Simulation summary

clean iridium (111) surface, ordered monolayer of the thiol C8H18S (R-SH → RS* + ½ H2, R = octyl), coverage 5.24 molecules nm⁻², 1 per surface cell | rev-vdW-DF2 | number of gauche torsions along the tails, Ng 0 per cell | mean count of surface attachment bonds 3 per molecule | average S–Ir bond length (molecule–surface) 2.54 Å
monoclinic P21/c Hf0.5Zr0.5O2 with 3.12% cation-site Mg doping and 1.56% of O sites vacant for charge compensation, in-plane cell vectors of the polar phase's (001) plane scaled by -3% biaxial strain, own orientation of lowest energy, one special quasi-random Zr16Hf15MgO63 cell | r²SCAN+rVV10 | effective coordination number of O 3.4 | mean bond length at O sites 2.103 Å
a free-standing (100) film of 6 cation layers cut from antipolar orthorhombic (Pbca) Hf0.5Zr0.5O2, indexed on a 10.0 × 5.2 × 5.1 Å cell, Hf and Zr in alternate planes, with 1 H2O taken up on each face per 27 Å² cell | r²SCAN+rVV10 (remark: not checked against measurements) | separation of cation layers 1 and 2 (layer 1 outermost, mean of the two faces) 2.302 Å | separation of cation layers 2 and 3 (layer 1 outermost, mean of the two faces) 2.698 Å | separation of cation layers 3 and 4 (layer 1 outermost, mean of the two faces) 2.305 Å
reaction star-C4* → CCC* + C* on Co/Si-terminated CoSi(100), star-C4: three bare carbon atoms around a fourth | optB88-vdW//rev-vdW-DF2 (remark: not checked against measurements; the surface itself rearranges) | reaction energy relative to isolated adsorbed species, without coadsorbate interactions 0.15 eV